Computed values

the aqueous-phase Br$_{2}$ oxidation of the Si(SiH$_{3}$)$_{2}$(OH)-SiH$_{3}$ cluster model of Si at its Si-Si bond (3 additional explicit water molecules, 1 M etchant, single-step oxidation) was studied in PBE0-D3(BJ)/SMD//B3LYP-D4 (remark: this method missed its lab check), where its Gibbs energy of the transition state relative to the separated reactants (2 Si-Br bonds form, Si-Si breaks and Br-Br breaks, 25 °C) equals 51.5 kJ/mol and its Gibbs energy of the product complex relative to the separated reactants (25 °C) equals -300.8 kJ/mol.